Calculations on hP12-WB2 (space group P6_3/mmc, #194) with PBE yield a density of electronic states g(E) within roughly 0.4 eV on either side of the Fermi level of 0.274 states/eV per atom. Calculations on Zr2CN (space group P4/mmm, #123) with AM05 yield a density of electronic states g(E) within roughly 0.4 eV on either side of the Fermi level of 0.253 states/eV per atom and an energy relative to the composition-weighted average of ZrN and ZrC in their Fm-3m forms of -45.43 meV per atom. Calculations on a neutral vacancy on the Na sublattice (site 2 of 2) in Na2Au2PbGe (space group Cm, #8) (24-atom supercell) with r²SCAN yield a density of electronic states g(E) within roughly 0.4 eV on either side of the Fermi level of 0.310 states/eV per atom. Calculations on SnSiGe2 (space group P6_3mc, #186) (at a (0001) biaxial strain of +0.8%, indices referred to the ordered structure's axes) with r²SCAN yield a density of electronic states g(E) within roughly 0.4 eV on either side of the Fermi level of 0.047 states/eV per atom. With PBEsol, we obtain for Ti2SiGe (space group C2/m, #12) (at a (001) biaxial strain of +2.4%, indices referred to the ordered structure's axes) a density of electronic states g(E) within roughly 0.4 eV on either side of the Fermi level of 0.620 states/eV per atom. Calculations on TaSnSe4 (space group C2/m, #12) with PBE+D3(BJ) yield a density of electronic states g(E) within roughly 0.4 eV on either side of the Fermi level of 0.326 states/eV per atom. With LAK, we obtain for neutral antisite Ge on the C sublattice in SnGeCSi5 (space group P1, #1) (32-atom supercell) a density of electronic states g(E) within roughly 0.4 eV on either side of the Fermi level of 0.060 states/eV per atom. With PBEsol+D3(BJ), we obtain for substitutional P on the Si site in Sn7Si (space group P-43m, #215) (1/4 substitution) a density of electronic states g(E) within roughly 0.4 eV on either side of the Fermi level of 0.137 states/eV per atom. With PBEsol, we obtain for Sn2SiGe (space group P-4m2, #115) a density of electronic states g(E) within roughly 0.4 eV on either side of the Fermi level of 0.049 states/eV per atom and an energy relative to the composition-weighted average of SiGe3 and Sn3Si in their P-4m2 forms of 15.51 meV per atom. Calculations on a neutral vacancy on the Zn sublattice (14-fold site) in ScZn12 (space group C2/m, #12) (26-atom supercell) with PBEsol yield a density of electronic states g(E) within roughly 0.4 eV on either side of the Fermi level of 0.300 states/eV per atom. With r²SCAN, we obtain for substitutional Ti on the Zr site in ZrCl3 (space group P6_3/mcm, #193) (dopant: Ti, 25%) (remark: doubtful) a density of electronic states g(E) within roughly 0.4 eV on either side of the Fermi level of 0.244 states/eV per atom, a spin polarization around the Fermi energy of 62.11 %, a total spin magnetic moment of the cell of 0.668 μ_B and a largest atomic spin magnetic moment of 0.677 μ_B. Calculations on a neutral vacancy on the P sublattice (next to 6 Y) in Y3InP4 (space group Pm-3m, #221) (32-atom supercell) with optB88-vdW yield a density of electronic states g(E) within roughly 0.4 eV on either side of the Fermi level of 0.267 states/eV per atom.